Simulation summary

Compound, Symmetry, Functional, Remark, Photon energy at which the direct absorption coefficient reaches 1 μm⁻¹ [eV], Computed optical absorption onset relative to Eg [eV], Photon energy at which the direct absorption coefficient reaches 10 μm⁻¹ [eV], Absorption coefficient at 589 nm from direct transitions [per μm], Theoretical maximum power conversion efficiency of a 0.5 μm thick solar cell from direct absorption [%]
AgBS2O8, "P4/ncc, No. 130", r2SCAN shifted to the HSE06 gap, -, 6.47, 0.69, 8.30, 0.00, 0.0
Mg3NiCl8, "R-3m, No. 166", r2SCAN+U+rVV10 shifted to the HSE06 gap, -, 4.68, 0.26, 5.20, 0.00, 0.0
Ba2P6O17, "P21/c, No. 14", r2SCAN shifted to the HSE06 gap, -, 7.87, 0.80, 8.80, 0.00, 0.0
TbErCl6, "C2, No. 5", r2SCAN+rVV10 shifted to the HSE06 gap, 4f levels left out, 6.33, 0.35, 6.53, 0.00, 0.0
K(UO2)2(C2O4)2(OH)·2H2O, "P21/m, No. 11", r2SCAN+U shifted to the HSE06 gap, -, 4.38, 0.05, 4.69, 0.00, 0.0
Rb2(O2)Br2, "P-3m1, No. 164", r2SCAN+rVV10 shifted to the HSE06 gap, -, 3.30, 0.12, 3.37, 0.00, 2.2
C2H7K2NO13V2, P-1, r2SCAN+U+rVV10 shifted to the HSE06 gap, -, 4.19, 0.00, 4.35, 0.00, 0.0
Na3ScSi2O7, "Pnma, No. 62", r2SCAN shifted to the HSE06 gap, -, 6.39, 0.89, 6.86, 0.00, 0.0